First-principles data

HSE06-D3(BJ)//r²SCAN+rVV10 gives the etch step (*O)2(*SiH)SiH + HCl(g) → (*O)(*SiH)SiHCl + *OH (HCl breaking the Si-O back bond; O inserted in two of its back bonds) on Si(100)-(2×1), with one H on each dimer atom (1.18 nm² cell) (remark: its k-points omit Γ, so the gap may be too wide) a theoretical gap of the thin slab with its surface states (before the step) of 2.23 eV, a highest occupied level of the slab (before the step, relative to vacuum) of -5.53 eV, a lowest unoccupied level of the slab (before the step, relative to vacuum) of -3.29 eV and a theoretical gap of the thin slab with its surface states (with the products adsorbed) of 2.28 eV.